DFT results

Calculations on MgAgZn (P-6m2) with DFT-r2SCAN yield a Fermi-level density of states of 0.26 per eV per atom. With DFT-r2SCAN, we obtain for Ba2Zn(PO4)2 (C2/m) an elastic constant C11 of 112 GPa, an elastic constant C12 of 49.8 GPa, an elastic constant C13 of 40.6 GPa, an elastic constant C22 of 167 GPa, an elastic constant C23 of 27.0 GPa and an elastic constant C33 of 100 GPa. Calculations on NiPSe (P213) with DFT-r2SCAN yield an interband ε_2 at 3 eV of 24 and an interband ε_2 at 5 eV of 7.3. Calculations on Rb3TiCl6 (P-1) with DFT-HSE06 yield a calculated electronic band gap of 2.83 eV. Calculations on NaCu2MnBr6 (C2/c, monoclinic) with r²SCAN+U+rVV10 yield a Cu 3d orbital occupancy per atom of 9.6, a normalized first moment of the occupied Cu 3d projected density of states about E_F of -1.42 eV, a Mn 3d orbital occupancy per atom of 5.2, a normalized first moment of the occupied Mn 3d projected density of states about E_F of -3.97 eV, a Br 4p orbital occupancy per atom of 5.6 and a normalized first moment of the occupied Br 4p projected density of states about E_F of -2.78 eV. With DFT-HSE06, we obtain for Bi2NiOsO8 (P-1) a magnitude of the largest Ni magnetic moment within atomic spheres of 1.59 μ_B. With r²SCAN+SOC, we obtain for C6H7ClO3 (Pnma) a valence-band spin splitting Δ_v of 0.00 meV, a coefficient α of the SOC-induced valence-band spin splitting of 0.00 eV Å, an energy separation of the spin-split conduction bands of 0.00 meV and a k-linear conduction-band spin-splitting coefficient of 0.00 eV Å. With r²SCAN+rVV10 shifted to the HSE06 gap, we obtain for PrAsTe (Pnma) (remark: 4f levels left out) a calculated onset energy in excess of the band gap E_g of 0.06 eV, a direct optical absorption onset E_onset at 10 μm⁻¹ of 1.64 eV, an absorption coefficient at 589 nm from direct transitions of 26 per μm and an ideal solar cell efficiency η (thickness L = 0.5 μm, direct absorption) of 11.5 %. Calculations on sulvanite Cu3VS4 (P-43m, cubic) with DFT-r2SCAN yield an energy spacing of the two uppermost valence bands of 0.00 eV. With r²SCAN+rVV10, we obtain for Cs2Ce3S6 (C2/m, monoclinic) a normalized first moment of the occupied S 3p projected density of states about E_F of -2.48 eV. With r²SCAN+rVV10, we obtain for Sr2InBiN (P4/mmm) an intraband plasma frequency of 3.19 eV, an rms electron group velocity at E_F of 8.35 ×10⁵ m/s, an electrical resistivity times electron MFP of 42.1 ×10⁻¹⁶ Ω m², a plasma frequency along the direction where it is lowest of 2.09 eV, a maximum Drude plasma frequency of 4.66 eV and a ρλ along the most favorable axis of 21.1 ×10⁻¹⁶ Ω m². With DFT-r2SCAN, we obtain for BaSr2Ga2Si2 (Immm, orthorhombic) (remark: metallic, and in good metals electrons carry most of the heat) a ratio of bulk modulus to shear modulus of 1.32, a longitudinal acoustic velocity of 4.66 km/s, a v_t of 2.86 km/s, a mean acoustic wave velocity of 3.16 km/s, a θ_Debye of 308 K and a minimum lattice thermal conductivity of 0.62 W/(m·K). With r²SCAN+U, we obtain for Ba2SnVO6 (I4/mmm, tetragonal) a V_zz at the Ba nucleus of -3.43 ×10²¹ V/m², an EFG asymmetry (Ba) of 0.00, a Ba NQCC (absolute value) of 19.6 MHz, a max. NQR freq. (Ba) of 9.78 MHz, a V_zz at the Sn nucleus of 8.07 ×10²¹ V/m² and an EFG asymmetry (Sn) of 0.00. Calculations on Sm(OH)2Br (P2_1/m, monoclinic) with r²SCAN+rVV10 shifted to the HSE06 gap yield a refractive index at 589 nm normal to the bc plane of 1.92, an index of refraction for b-polarized light (589 nm) of 1.94 and a RI at 589 nm (along c) of 1.97. Calculations on Y3Rh2AuIn3 (P-62m) with DFT-r2SCAN yield a calculated electronic band gap of 0.00 eV. With DFT-r2SCAN, we obtain for EuPt2As2 (P4/nmm) a first-neighbor distance r(Pt–As) of 2.46 angstrom and a first-neighbor distance r(Eu–As) of 3.31 angstrom. Calculations on LaNiAl9 (P63/mmc) with DFT-r2SCAN yield a reflectance at a wavelength of 450 nm of 68 %, a reflectance at a wavelength of 550 nm of 72 %, a reflectance at a wavelength of 633 nm of 73 % and a reflectance at a wavelength of 650 nm of 73 %. Calculations on LiAgPbBr4 (Imma) with r²SCAN+rVV10 shifted to the HSE06 gap yield a refractive index n_a at 589 nm of 2.12, an index of refraction for b-polarized light (589 nm) of 2.18 and a RI at 589 nm (along c) of 2.14. Calculations on Cs2Pb(NO3)2Cl2 (I41/amd) with DFT-r2SCAN yield a bandgap pressure coefficient α_P of -206 meV/GPa, a calculated slope of E_g versus the natural logarithm of volume of 4.74 eV, a calculated direct-gap volume deformation potential a_V of 4.10 eV and a bulk modulus B of 23.0 GPa. Calculations on Ag3F8 (P2_1/c, monoclinic) with DFT-r2SCAN yield a bandgap pressure coefficient α_P of -2.6 meV/GPa, a calculated slope of E_g versus the natural logarithm of volume of 0.07 eV, a calculated direct-gap volume deformation potential a_V of 0.09 eV, a normalized volume derivative of the magnetic moment, (V/M)(dM/dV) of 0.06 and a bulk modulus B of 26.5 GPa. Calculations on Ba3NF3 (P21/m) with DFT-r2SCAN yield an average QTAIM atomic volume of Ba of 26.7 Å^3, an average QTAIM atomic volume of N of 21.6 Å^3 and an average QTAIM atomic volume of F of 17.3 Å^3. With DFT-r2SCAN, we obtain for CrPd5Cu4 (P4/mmm, tetragonal) a Cr 3d orbital occupancy per atom of 4.8, a normalized first moment of the occupied Cr 3d projected density of states about E_F of -1.75 eV, a Pd 4d orbital occupancy per atom of 9.5, a normalized first moment of the occupied Pd 4d projected density of states about E_F of -2.70 eV, a Cu 3d orbital occupancy per atom of 9.8 and a normalized first moment of the occupied Cu 3d projected density of states about E_F of -2.04 eV. Calculations on ZrRh6Al5 (Cmmm, orthorhombic) with DFT-r2SCAN yield an elastic constant C11 of 317 GPa, an elastic constant C12 of 122 GPa, an elastic constant C13 of 186 GPa, an elastic constant C22 of 317 GPa, an elastic constant C23 of 184 GPa and an elastic constant C33 of 230 GPa. Calculations on NaGaNb(PO4)3 (R3c, rhombohedral) with r²SCAN+SOC yield a valence-band spin splitting Δ_v of 0.00 meV and an energy separation of the spin-split conduction bands of 0.00 meV.